Calculated properties

When ilmenite-type ZnSnO<sub>3</sub> [No. 148] is calculated with HSE06 with spin-orbit coupling where it matters, at 300 K, the density-of-states mass of the electrons in HSE06 is 0.24 mₑ.
We ran HSE06 with spin-orbit coupling where it matters, at 300 K on high-temperature BaSiO<sub>3</sub> and found that its density-of-states mass of the electrons in HSE06 is 0.43 mₑ.
We ran HSE06 with spin-orbit coupling where it matters, at 300 K on Sn(SO<sub>4</sub>)<sub>2</sub> [No. 14] (carriers: electrons) and found that its density-of-states mass of the electrons in HSE06 is 0.44 mₑ.
We ran HSE06 with spin-orbit coupling where it matters, at 300 K on Mg4B6O13 [I-43m] and found that its density-of-states mass of the electrons in HSE06 is 0.62 mₑ.
We ran HSE06 with spin-orbit coupling where it matters, at 300 K on Bi<sub>4</sub>Ga<sub>2</sub>O<sub>9</sub> [No. 14] (carriers: electrons) and found that its density-of-states mass of the electrons in HSE06 is 2.25 mₑ.
We ran HSE06 with spin-orbit coupling where it matters, at 300 K on ilmenite MgSnO<sub>3</sub> and found that its density-of-states mass of the electrons in HSE06 is 0.32 mₑ.